[hybrid DFT (HSE06)] sapphire (Al2O3), nitrogen-fluorine pair (N_{O}–F_{O}), charge -1, spin 1/2, about C1 symmetry, nucleus: O with 4 Al at 1.84 to 2.09 Å, 2.09 Å from the atom with the most spin (remark: this charge is never the stable one): p contribution to the site's PAW-sphere spin magnetisation = 0.017 electrons
[hybrid DFT (HSE06)] m-HfO2, copper-barium pair (Cu_{i}–Ba_{Hf}), charge +1, spin 1, about C1 symmetry, nucleus: O with 2 Hf at 2.01 to 2.05 Å, 1 O at 2.04 Å and 1 Ba at 2.44 Å, 3.82 Å from the atom with the most spin: p contribution to the site's PAW-sphere spin magnetisation = 0.389 electrons
[hybrid DFT (HSE06)] rutile TiO2 [P42/mnm], F on O's site next to F on O's site, charge +1, spin 1/2, about C1 symmetry, nucleus: O with 3 Ti at 1.90 to 2.03 Å, 2.03 Å from the atom with the most spin (remark: this charge is never the stable one): p contribution to the site's PAW-sphere spin magnetisation = -0.008 electrons
[hybrid DFT (HSE06)] c-BN, magnesium-magnesium pair (Mg_{B}–Mg_{B}), charge -1, spin 1/2, about C2v symmetry, nucleus: N with 4 B at 1.55 to 1.57 Å, 5.15 Å from the atom with the most spin, mean of 2 alike: p contribution to the site's PAW-sphere spin magnetisation = 0.009 electrons